Simulation summary

formula; symmetry; theory; average vacancy-set energy [eV]
Hf2TcFe3; P63/mmc, #194; DFT-r2SCAN; 3.09
Y2Ge3; Immm, #71; DFT-r2SCAN; 1.40
Y2Cu3Ga5; Ibam; DFT-r2SCAN; 1.30
ScPtAl; Pnma, #62; DFT-r2SCAN; 1.94
TiW7; P4/mmm, #123; DFT-r2SCAN; 4.07
La2InBi4; P-4m2, #115; r2SCAN+rVV10; 0.66
Mn3Zn5; Cmmm, #65; DFT-r2SCAN; 0.99
MnZnGe; P4/nmm, #129; DFT-r2SCAN; 1.08
Sr2Rh3Zn; R-3m; DFT-PBEsol; 1.41
Zr6PtSn; Pm-3, #200; DFT-r2SCAN; 2.38
CuAl5; P4/mmm, #123; DFT-r2SCAN; 0.63
Zr3RuSi3; Pnma, #62; DFT-r2SCAN; 2.31
CoIr; Pmma; DFT-r2SCAN; 1.86
Cr5Si3; I4/mcm, #140; DFT-r2SCAN; 0.97
Th3Tl5; Cmcm, #63; DFT-r2SCAN; 0.96
TaMnAl; Imma, #74; DFT-r2SCAN; 2.87
CsCl-type MgAu; -; DFT-r2SCAN; 0.81
tetragonal V5Si3; -; DFT-r2SCAN; 1.62
NiAs-type CuSn; P63/mmc, #194; DFT-r2SCAN; 1.04
Mg2Pd2Si; C2/c; DFT-r2SCAN; 1.20
ZrTiSi2; Pmn21, #31; DFT-PBEsol; 2.50
Ca5Zn6; Cmmm, #65; DFT-r2SCAN; 1.09
NiIrGe2; P21/m; DFT-r2SCAN; 1.74
SrAcTl2; Fm-3m, #225; DFT-r2SCAN; 0.90
Fe7Al3; C2/m, #12; DFT-r2SCAN; 1.53
HfAgGa2; P4/mmm, #123; DFT-r2SCAN; 1.22
Ho2NiSi3; P6/mmm, #191; DFT-r2SCAN; 2.23
C54 TiSi2; Fddd; DFT-r2SCAN; 2.47
ThGe; Pnma; DFT-r2SCAN; 2.29
monoclinic Co4Al13; C2/m, #12; DFT-r2SCAN; 0.21
Rh3Cu5; R-3m, #166; DFT-r2SCAN; 1.25
Ho3Ge4Si; P-62c, #190; DFT-r2SCAN; 1.26